First-principles data

monoclinic Cu2HgSiSe2S2 in C2 was studied in r2SCAN, where its elastic constant (C44) equals 40.0 GPa, its elastic constant (C55) equals 23.6 GPa, its elastic constant (C66) equals 38.7 GPa, its elastic constant (C15) equals -11.8 GPa, its elastic constant (C25) equals -0.1 GPa and its elastic constant (C35) equals 6.6 GPa. Within r2SCAN, rhombohedral Ti4C3N in R-3m is found to have a plasma frequency of 4.48 eV, a rms Fermi velocity of 6.71 ×10⁵ m/s, a resistivity times mean free path of 17.0 ×10⁻¹⁶ Ω m², a lowest plasma frequency of 3.55 eV, a highest plasma frequency of 4.88 eV and a resistivity times mean free path along best axis of 14.4 ×10⁻¹⁶ Ω m². Rb2PbSnBi2 in P3m1 was studied in r2SCAN+rVV10, where its formation energy equals -0.3 eV per atom. Within r2SCAN+rVV10 shifted to the HSE06 gap, orthorhombic C3H10Cl2N2Pd in Pbcm is found to have a refractive index at 589 nm (along a) of 1.84, a refractive index at 589 nm (along b) of 1.71 and a refractive index at 589 nm (along c) of 1.84.